Calculated properties

According to DFT (r2SCAN), Cr2Zn [Cmme] has a calculated band gap of 0.00 eV.
At the DFT (r2SCAN) level, BaMnTaN3 [P21/c] shows a volume per atom of 16.1 Å^3/atom.
At the r2SCAN+U level, Ni3ZrO5 [Pmma] shows a volume per atom of 10.9 Å^3/atom.
At the DFT (r2SCAN) level, ordered MnSn0.5Ge0.5 [P1] (remark: the magnetic order is undecided) shows a net spin moment of 1.60 μB/atom.
According to DFT (r2SCAN), MgAu2Al [Fm-3m] has a bulk modulus B of 116 GPa.
According to DFT (r2SCAN), FeSi3 [P4/nmm] has a heat of formation of -0.04 eV/atom.
At the DFT (r2SCAN) level, SrTa3Au [Pmma] shows a heat of formation of -0.24 eV/atom.
According to r2SCAN+U, FeIn2Ga2O6N [P63mc] has a mass per unit volume of 6.39 g/cm³ and an energy above the convex hull of competing phases of 52 meV per atom.
At the r2SCAN+rVV10 level, SnIrO4 [Cmmm] shows a net spin moment of 0.00 μB/atom.
At the DFT (r2SCAN) level, ScAl3O6 [P21/c] shows a mass per unit volume of 3.50 g/cm³, an energy above the convex hull of competing phases of 53 meV per atom and a cohesion energy of 6.58 eV/atom.
According to DFT (r2SCAN), Y2Si5 [P-62m] has a heat of formation of -0.41 eV/atom.
At the DFT (r2SCAN) level, MoCrB4 [P3m1] shows a bulk modulus B of 271 GPa.
According to DFT (r2SCAN), Ta2NbFe4Al [P4/mmm] has a shear modulus of 91 GPa and an E of 234 GPa.
According to DFT (r2SCAN), LaPrAl2O6 [Pmma] has a shear strain at maximum shear stress of 25 % and a peak shear stress of the perfect crystal on (001) along the a axis of 19.0 GPa.
At the DFT (r2SCAN) level, Y3HfPt4PbBi3 [P-43m] shows a calculated band gap of 0.00 eV.
At the r2SCAN+U level, LaV3O6 [P42] shows a volume per atom of 11.1 Å^3/atom.